Ca$_3$Cu$_2$Zn$_2$Sb$_4$ in P$\bar{3}$m1 by GGA-PBEsol → density of electronic states g(E) within roughly 0.4 eV on either side of the Fermi level 0.112 states/eV per atom
Al3AsSb2 in Pm by HSE → theoretical largest gap near E$_F$ 1.311 eV, theoretical E$_{gap}$ (HOMO-LUMO) 1.311 eV
LiMgN in F$\bar{4}$3m, neutral N vacancy, supercell of 48 atoms by mBEEF (remark: doubtful) → M$_{tot}$ per cell 0.926 μ_B
Bi2CuO4 in I4/mmm, Al substituting for Cu, 1 in 5 by HSE → density of electronic states g(E) within roughly 0.4 eV on either side of the Fermi level 0.075 states/eV per atom
Zr$_2$PdH$_2$ in I4/mmm by r²SCAN → formation energy from the elements -0.60 eV per atom
CoCu7 in P21/m, (010) surface, 3.7 Å film by HSEsol (remark: doubtful) → spin polarisation near the Fermi level 13.56 %
Sc$_6$Zr$_2$Ag in P$\bar{6}$2m by BEEF-vdW (remark: doubtful: it includes the strain energy of another functional's geometry) → formation energy from the elements -0.05 eV per atom
Sc$_2$V$_2$O$_7$(010) slab in C2/m, 13.3 Å thick layer by DFT-LDA → vacuum work function 3.40 eV
Hg$_2$Zn$_2$SeTe$_3$ in P1 by GGA-PBEsol → cell length a 4.370 Å, lattice parameter b 7.566 Å, lattice parameter c 8.416 Å, ρ$_{calc}$ 6.932 g/cc, mean distance to the closest neighbouring atom 2.600 Å, average bond length from Se to its 4 closest atoms 2.625 Å
Ti$_4$RhAg, film with its surfaces parallel to the (110) planes, film thickness ~8 Å by GGA-PBEsol → cell length a 4.241 Å, lattice parameter b 10.56 Å, mean distance to the closest neighbouring atom 2.643 Å, distance between the outermost atomic planes 6.357 Å
TiNbAl$_4$ in Pm by GGA-PBEsol → theoretical band gap 0.00 eV
MgPb$_2$S$_2$Se in P$\bar{3}$m1, neutral Pb antisite on the S site, supercell of 24 atoms by r2SCAN+rVV10 (remark: doubtful: the moment doesn't fit the electron count, so bands are partly filled on this k-mesh) → theoretical E$_{gap}$ (HOMO-LUMO) 0.000 eV